Within MACE-MPA-0 (machine-learned potential), monoclinic Hf2TiGeO8 in P2 is found to have a formation energy referenced to the P2/c phases of HfTiO4 and HfGeO4 of -2.155 meV atom⁻¹.